Calculated properties

r²SCAN predicts that the V_Ti–O complex in RuTi (No. 221) (O next to 1 Ru and 4 Ti, one Ru atom moved from its own site to a site of Ti) has a minimum O-Ru distance of 2.03 Å, a minimum O-Ti distance of 2.04 Å and a distance from O to the nearest ideal Ru lattice site (vacant) of 1.28 Å.
r²SCAN gives an isolated Ir atom dissolved in bond-switching-generated amorphous SiO2 of standard density (mean over cells' lowest sites) (remark: not checked against measurements; the glass is a bond-switching model; inside a band) a charge-state transition level (3+/2+) referenced to the VBM of -1.07 eV.
rev-vdW-DF2//r2SCAN+rVV10 predicts that HCOOH on hydroxylated β-Ga2O3(010) (5.8 terminal and 5.8 bridging OH per nm²) (coverage 0.73 per nm², intact) (remark: not checked against measurements; partly dissociated, with a bond stretched by over 18%; at best metastable, as a reacted form is lower in r2SCAN+rVV10) has an adsorption energy, defined as E(adsorbate/surface) − E(surface) − E(free adsorbate) of -1.09 eV.
optB88-vdW//rev-vdW-DF2 predicts that SiI2 on Si-precovered (15.6 nm⁻²), Si-terminated NbSi2(10-12) (1.53 nm² cell) (remark: the same calculation in rev-vdW-DF2 missed its lab check on clean surfaces; the surface itself rearranges; the layer rearranges into a lower form than its reference; an adsorbed state may be short-lived; the layer has a lower arrangement that the search missed; the layer is metastable) has an energy of adsorption (negative = exothermic) of -2.93 eV.
HSE06 predicts that interstitial C near the interface of Al2O3 on 4H-SiC(0001) (3.1 Å into the amorphous Al2O3 from interface 1, the Si face, (0001), of 4H-SiC against Al2O3, bonded to 1 Al + 2 O at charge +2, bonded to 4 Al at charge -4, Fermi level at the VBM of 4H-SiC, against graphite) (remark: one site in one model; its depth differs with its charge; not checked against measurements) has a formation energy (q = +2) of 1.92 eV and a formation energy (q = +1) of 3.02 eV.
PBE0-D3(BJ)/SMD//B3LYP-D4 predicts that the aqueous cleavage of the Al-N bond of Al(NH2)2(NH3)-NHAl(NH2)2(NH3) (a cluster model of AlN) by H2O2 (keeping its O-O bond) (3 further explicit waters, etchant at 1 mol/L, a path on which the metal first binds the new group) (remark: this method missed its lab check; includes the metal's uptake of water; the metal may hold too few waters; forms with a further bridge, which can be much lower, were left out) has a G_rel of the reactant complex (RC) at 25 °C, with the infinitely separated reactants set to zero of -214.4 kJ mol⁻¹, a ΔG‡(TS1) vs. separated reactants (Al–O formation, 25 °C) of -174.8 kJ mol⁻¹, a G_rel of the intermediate after coordination of a new non-water ligand to the metal and before bond cleavage (25 °C, reference: separated reactants) of -219.7 kJ mol⁻¹, a Gibbs free energy of TS2 (Al–N bond cleavage) relative to the separated reactants at 25 °C of -176.3 kJ mol⁻¹ and a ΔG(separated reactants → product complex) at 25 °C of -223.1 kJ mol⁻¹.
HSE06 ΔSCF on r2SCAN geometries gives an O atom (neighbours Ga at 1.89 Å (which has 4 O), Ga at 1.93 Å (5 O), In at 2.23 Å (6 O), In at 2.51 Å (5 O); 3.37 Å from the defect) at an O vacancy holding one H (charge +1; as H on metal; the missing O was bonded to 1 In, 1 Ga and 2 Zn; nearest metals Zn at 1.9 Å, Zn at 2.0 Å, Ga at 2.1 Å, In at 2.4 Å and In at 3.3 Å) in amorphous 2:3:1 indium-gallium-zinc oxide (remark: not checked against measurements; a learned potential made the glass; without the cell's charged background, about 0.2 eV higher per unit of positive charge) an EB(O 1s) − ⟨EB(O 1s, defect-free film)⟩ of 0.45 eV.
rev-vdW-DF2//r2SCAN+rVV10 predicts that the reaction O(surface) + 2 HF(g) → 2 F(surface) + H2O(g) on fluorinated anatase TiO2(101) (5.2 nm⁻² terminal F, 5.2 nm⁻² bridging F) after O→F exchange of 5.2 O nm⁻², 2 F per O (1.16 nm² cell) (remark: not checked against measurements; a rebuilt layer, which a real surface needn't reach) has a mean ΔE_rxn from zero up to this coverage of -0.80 eV and an average reaction energy from 3.4 per nm² to this coverage of -1.00 eV.
DD-PBE0 on r2SCAN geometries predicts that Zn interstitial in a-SrTiO3 (mean over cells' lowest sites) (remark: not checked against measurements; a learned potential made the glass; a charge between them is left out, as it didn't stay on the guest) has a charge-state transition level (2+/0) referenced to the VBM of 4.33 eV.
r2SCAN-D4/SMD//B3LYP-D4 with 12 explicit outer waters gives the aqueous equilibrium [Ce(C2H5NO2)(OH)(H2O)5]³⁺ + C2H4NO2⁻ ⇌ [Ce(C2H5NO2)2(OH)2(H2O)4]²⁺ (ligand, in any protonation state: glycinate) (remark: the same calculation in ωB97M-V/SMD missed its lab check; the method's mean absolute error on like measurements is 2.9 log units) a log10 of the complex formation constant at 25 °C of 8.6.
DD-RSH-CAM gives Hf replacing Bi in tellurobismuthite (Bi2Te3) a distance between Hf and its nearest neighbor Te in the +1 charge state of 2.91 Å and a displacement of Hf from the lattice site in charge state +1 of 0.24 Å.
TASK gives a V_O–H pair near the Al2O3/GaN(0001) heterointerface (2.7 Å into the amorphous Al2O3 from interface 1, the Ga face, (0001), of GaN against Al2O3) (remark: one site in one model; one charge is only metastable; includes a wider rearrangement of the stack; the same calculation in HSE06 missed its lab check) an ε(+1/-1) − E_VBM, GaN of 3.41 eV and an ε(0/-1) − E_VBM, GaN of 3.13 eV.
r²SCAN gives an O atom (bonded to 3 Ga; to 1 In and 2 Ga without the defect; 3.91 Å from the defect) at an O vacancy holding one H (charge -1; as H on metal; the missing O was bonded to 3 In and 1 Ga; nearest metals Ga at 1.8 Å, In at 2.2 Å, In at 2.4 Å, In at 2.7 Å and Ga at 2.8 Å) in a-In-Ga-O (cation ratio In:Ga = 1:2) (remark: not checked against measurements; a learned potential made the glass; metals trap two of the electrons, and in HSE06 such forms are almost never as stable as charge +1; includes a lasting rearrangement of the glass; without the cell's charged background, about 0.2 eV higher per unit of positive charge; with the core hole its sign may differ) an initial-state contribution to the O 1s binding energy shift from the average over O atoms in the defect-free film of -0.11 eV and an initial-state contribution to the O 1s binding energy shift, referenced to the same atom with no defect present of -0.09 eV.
RPBE//rev-vdW-DF2 gives the reaction TiCpCl3* + SiCl3* → TiCpCl2* + SiCl4* on Si/Ti-terminated C54-TiSi2(131) (axes a < b < c) (remark: this method puts whole depositions too far uphill) a reaction energy at infinite separation of the adsorbed species of 0.46 eV.
RPBE on r2SCAN geometries gives Si migration by the vacancy mechanism in TiSi (Pnma) (self-diffusion, axes b < c < a, rich limits set by the pure elements or spontaneous vacancies, ignoring other compounds) (remark: the same calculation in r2SCAN missed its lab check; diffusion in real samples may be far faster) an activation energy of diffusion with equilibrium vacancies, Ti-rich of 3.71 eV and an activation energy of diffusion with equilibrium vacancies, Si-rich of 5.19 eV.
PBEsol ΔSCF on r2SCAN+rVV10 geometries predicts that a Ge atom (bonded to 4 Mo of the surface) of reacted GeCl4 (split into Ge (on Mo) and 4 × Cl (on Mo)) on Mo(110) (clean surface) (coverage 0.89 per nm²) (remark: its lab check passed, but had no case like this; a 3p hole stands in for the 3d one; other products may be lower) has a Ge 3d5/2 binding energy (referenced to the Fermi level, calibrated to one measured line) of 28.08 eV.